CCSD(T)//ωB97X-D3(BJ) run on appearance of F⁺ from gaseous SbF₂ under electron impact (co-products: SbF + 2 e⁻) (remark: not checked against measurements) finished: thermochemical threshold E_th(0 K) = 21.83 eV
B2GP-PLYP-D3(BJ)//ωB97X-D3(BJ) run on electron-impact fragmentation of MoSCl₃ gas into the cation MoCl₃⁺ and the atomic anion S⁻ (remark: not checked against measurements) finished: thermochemical threshold E_th(0 K) = 11.27 eV
r²SCAN-D4//ωB97X-D3(BJ) run on gas-phase dissociative ionization e⁻ + PMe2Ph → PMePh⁺ + CH3 + 2 e⁻ (remark: not checked against measurements) finished: thermochemical threshold E_th(0 K) = 9.92 eV
PBE0-D3(BJ)//ωB97X-D3(BJ) run on gas-phase DEA reaction TiCl₂Br₂ + e⁻ → TiClBr₂ + Cl⁻ (remark: not checked against measurements) finished: thermochemical threshold E_th(0 K) = 0.28 eV
PBE0-D3(BJ)//ωB97X-D3(BJ) run on ionizing electron–Co(SiCl₃)(CO)₃ collision producing Co(CO)₃ + SiCl₃⁺ + 2e in the gas phase (remark: not checked against measurements; the double hybrid and the other functionals disagree) finished: thermochemical threshold E_th(0 K) = 10.08 eV
ωB97M-V//ωB97X-D3(BJ) run on gas-phase dissociative electron attachment e⁻ + Si(nPr)F3 → Si(nPr)F2 + F⁻ (remark: not checked against measurements) finished: thermochemical threshold E_th(0 K) = 3.74 eV
B2GP-PLYP-D3(BJ)//ωB97X-D3(BJ) run on electron-attachment-induced NCO loss from gas-phase SiCl₃(NCO) giving SiCl₃⁻ (remark: not checked against measurements) finished: thermochemical threshold E_th(0 K) = 2.31 eV
B2GP-PLYP-D3(BJ)//ωB97X-D3(BJ) run on S⁻ formation from gas-phase MnS by electron attachment with loss of atomic Mn (remark: not checked against measurements) finished: thermochemical threshold E_th(0 K) = 0.66 eV